Calculated properties

1. CuMn2Ti3P6O24 [P1, No. 1]: r²SCAN+U E_form -2.60 eV per atom